Calculated properties

* Ba2CaP2 [P21/c]: r2SCAN+rVV10 first-neighbor distance r(Ca–P) 2.77 Å, first-neighbor distance r(Ba–P) 3.18 Å
* BaBi6O20P4 [P-1]: r2SCAN meta-GGA first-neighbor distance r(P–O) 1.53 Å, first-neighbor distance r(Bi–O) 2.13 Å, first-neighbor distance r(Ba–O) 2.68 Å
* SrLa2O4 (strontium lanthanum oxide) [Fd-3m]: r2SCAN meta-GGA first-neighbor distance r(La–O) 2.44 Å, first-neighbor distance r(Sr–O) 2.48 Å
* Ca6ZrO8 (calcium zirconium oxide) [Fm-3m]: r2SCAN meta-GGA first-neighbor distance r(Zr–O) 2.11 Å, first-neighbor distance r(Ca–O) 2.39 Å
* AgMnTeO6 [P-31c]: r2SCAN meta-GGA first-neighbor distance r(Mn–O) 1.89 Å, first-neighbor distance r(Te–O) 1.93 Å, first-neighbor distance r(Ag–O) 2.30 Å
* barium zinc orthosilicate (BaZnSiO4) [P6_3]: r2SCAN meta-GGA first-neighbor distance r(Si–O) 1.63 Å, first-neighbor distance r(Zn–O) 1.94 Å, first-neighbor distance r(Ba–O) 2.71 Å
* lanthanum monoiodide (LaI) [P6_3/mmc]: r2SCAN+rVV10 first-neighbor distance r(La–I) 3.33 Å
* YCuS2 [P212121]: r2SCAN meta-GGA first-neighbor distance r(Cu–S) 2.38 Å, first-neighbor distance r(Y–S) 2.65 Å
* iron orthosilicate (Fe2SiO4) [R-3]: r2SCAN+U first-neighbor distance r(Si–O) 1.65 Å, first-neighbor distance r(Fe–O) 2.12 Å
* B2S4Sr [P2_1/c]: r2SCAN meta-GGA first-neighbor distance r(B–S) 1.88 Å, first-neighbor distance r(Sr–S) 2.97 Å
* BaBr2·2H2O [C2/c]: r2SCAN meta-GGA first-neighbor distance r(O–H) 0.98 Å, first-neighbor distance r(H–Br) 2.38 Å, first-neighbor distance r(Ba–O) 2.80 Å
* NbTe3 (niobium telluride) [Cmcm]: r2SCAN+rVV10 first-neighbor distance r(Nb–Te) 2.80 Å
* Ba2(HF)3(AsF6)(BF4)2F [P63/mmc]: r2SCAN meta-GGA first-neighbor distance r(H–F) 1.00 Å, first-neighbor distance r(B–F) 1.40 Å, first-neighbor distance r(As–F) 1.74 Å, first-neighbor distance r(Ba–F) 2.67 Å
* La2Cu2O5 (lanthanum copper oxide) [C2/m]: r2SCAN meta-GGA first-neighbor distance r(Cu–O) 1.87 Å, first-neighbor distance r(La–O) 2.39 Å
* Ba3GeO4 [Pmn2_1]: r2SCAN meta-GGA first-neighbor distance r(Ge–O) 1.80 Å, first-neighbor distance r(Ba–O) 2.57 Å
* Cs2Li3I5 (cesium lithium iodide) [C2/m]: r2SCAN+rVV10 first-neighbor distance r(Li–I) 2.72 Å, first-neighbor distance r(Cs–I) 3.78 Å
* double perovskite O6RuSr2Tm: r2SCAN meta-GGA first-neighbor distance r(Ru–O) 1.95 Å, first-neighbor distance r(Tm–O) 2.18 Å, first-neighbor distance r(Sr–O) 2.54 Å
* BBaF6In [P1]: r2SCAN+rVV10 first-neighbor distance r(B–F) 1.39 Å, first-neighbor distance r(In–F) 2.27 Å, first-neighbor distance r(Ba–F) 2.57 Å
* FeTe6O13 [P-1]: r2SCAN+U first-neighbor distance r(Te–O) 1.86 Å, first-neighbor distance r(Fe–O) 2.09 Å
* Ba3CF7O3Sc [Cmcm]: r2SCAN meta-GGA first-neighbor distance r(C–O) 1.26 Å, first-neighbor distance r(Sc–F) 2.06 Å, first-neighbor distance r(Ba–F) 2.57 Å
* Ba2SSe [R-3m]: r2SCAN+rVV10 first-neighbor distance r(Ba–S) 3.21 Å, first-neighbor distance r(Ba–Se) 3.29 Å
* BrFeO3Sr2 [P4/nmm]: r2SCAN+U+rVV10 first-neighbor distance r(Fe–O) 1.89 Å, first-neighbor distance r(Sr–O) 2.43 Å, first-neighbor distance r(Sr–Br) 3.11 Å
* berthierite (FeS4Sb2): r2SCAN meta-GGA first-neighbor distance r(Fe–S) 2.40 Å, first-neighbor distance r(Sb–S) 2.44 Å
* Mg2Ta2VO8 (magnesium tantalum vanadium oxide) [C2/c]: r2SCAN+U first-neighbor distance r(Ta–O) 1.83 Å, first-neighbor distance r(Mg–O) 1.98 Å, first-neighbor distance r(V–O) 2.12 Å
* Ag2P2O7 [C2/c]: r2SCAN meta-GGA first-neighbor distance r(P–O) 1.50 Å, first-neighbor distance r(Ag–O) 2.10 Å
* alpha-cobalt(II) iodide: r2SCAN+U+rVV10 first-neighbor distance r(Co–I) 2.81 Å
* CuGeNO [Pmc2_1]: r2SCAN meta-GGA first-neighbor distance r(Ge–O) 1.76 Å, first-neighbor distance r(Ge–N) 1.84 Å, first-neighbor distance r(Cu–N) 1.87 Å
* Sr4ZrN4 [P-1]: r2SCAN meta-GGA first-neighbor distance r(Zr–N) 2.09 Å, first-neighbor distance r(Sr–N) 2.56 Å
* F2O2Sr2 [C2/m]: r2SCAN meta-GGA O–O nearest-neighbor distance 1.49 Å, first-neighbor distance r(Sr–F) 2.51 Å
* Sr3Se2S [P-3m1]: r2SCAN+rVV10 first-neighbor distance r(Sr–S) 3.04 Å, first-neighbor distance r(Sr–Se) 3.11 Å
* VS3 (vanadium sulfide) [P2_1/m]: r2SCAN+rVV10 S–S nearest-neighbor distance 1.99 Å, first-neighbor distance r(V–S) 2.40 Å
* Ruddlesden–Popper KLaO4Ti: r2SCAN meta-GGA first-neighbor distance r(Ti–O) 1.74 Å, first-neighbor distance r(La–O) 2.35 Å, first-neighbor distance r(K–O) 2.72 Å